Calculated properties

LaCuMo2O8 (C2)
functional: DFT (r2SCAN)
net magnetic moment μ: 0.00 μB per atom

Zn2NiAl2F14 (P-3)
functional: r2SCAN+rVV10
net magnetic moment μ: 0.00 μB per atom

Cs2CuAl4Si2 (I4/mmm)
functional: r2SCAN+rVV10
net magnetic moment μ: 0.00 μB per atom

Ca3BeV12O32 (Cm)
functional: hybrid DFT (HSE06)
remark: the magnetic order is undecided
net magnetic moment μ: 0.08 μB per atom

Li4(C6H4BO3)(C6H4O3N)3·4H2O (P1)
functional: r2SCAN+D4
net magnetic moment μ: 0.00 μB per atom

CoRh2S4 (C2/m)
functional: r2SCAN+rVV10
net magnetic moment μ: 0.00 μB per atom

VSe2 (Pnnm)
functional: r2SCAN+rVV10
net magnetic moment μ: 0.00 μB per atom

Pt2SbP3 (P21)
functional: r2SCAN+rVV10
net magnetic moment μ: 0.00 μB per atom

NaBaHO (F-43m)
functional: r2SCAN+rVV10
net magnetic moment μ: 0.00 μB per atom

KTlTiO3 (Pbcm)
functional: DFT (r2SCAN)
net magnetic moment μ: 0.00 μB per atom

ScPd2Zn (I4/mmm)
functional: DFT (r2SCAN)
net magnetic moment μ: 0.00 μB per atom

AcSn3 (I4/mmm)
functional: DFT (r2SCAN)
net magnetic moment μ: 0.00 μB per atom

HgZn3Si21P3 (C2/m)
functional: r2SCAN+rVV10
net magnetic moment μ: 0.00 μB per atom

Li2Ti4Cu3 (I4/mmm)
functional: r2SCAN+rVV10
net magnetic moment μ: 0.00 μB per atom

ordered NiSn0.5Ge0.5 (Pmmn)
functional: DFT (r2SCAN)
net magnetic moment μ: 0.00 μB per atom

CaHf2ZrN4 (P6_3/mmc)
functional: DFT (r2SCAN)
net magnetic moment μ: 0.00 μB per atom